First-principles data

Q: What does B3LYP give for CdV2O6 (Amm2)?
A: The calculated band gap is 3.7 eV.

Task: estimate the MS-B86bl result for AuCuGe2Sr (I-4m2) (biaxially strained by +2.25% in the (001) plane, cell otherwise fixed).
Answer: calculated band gap 0.0 eV

Task: estimate the DFT-PBEsol result for MgZrO3 (magnesium zirconate) (R-3) (constrained to the MgTiO3 lattice).
Answer: calculated band gap 4.5 eV

Q: What does PBEsol+DMFT give for Al4CoSc3 (Im-3m)?
A: The calculated band gap is 0.0 eV.